DFT results

| crystal | case | method | result |
|---|---|---|---|
| gaseous InHF⁺ | singlet, cation of: fluorohydridoindium | ωB97X-D3(BJ) | indium–hydrogen distance 1.636 Å; indium–fluorine distance 1.854 Å; angle between the In–F and In–H bonds 180 deg |
| gaseous InHMe⁻ | singlet, anion of: hydrido(methyl)indium | ωB97X-D3(BJ) | indium–hydrogen distance (centre to ligand) 1.894 Å; indium–carbon distance 2.286 Å; angle between the In–C and In–H bonds 94 deg |
| gaseous InHF2 | name: difluorohydridoindium | ωB97X-D3(BJ) | indium–hydrogen distance 1.677 Å; indium–fluorine distance (centre to ligand) 1.938 Å; angle F-In-F 107 deg; angle between the In–F and In–H bonds 126 deg |
| gaseous InH2(NH3) | name: amminedihydridoindium | ωB97X-D3(BJ) | indium–hydrogen distance (centre to ligand) 1.754 Å; indium–nitrogen distance 2.428 Å; angle H-In-H 120 deg; angle between the In–H and In–N bonds 94 deg |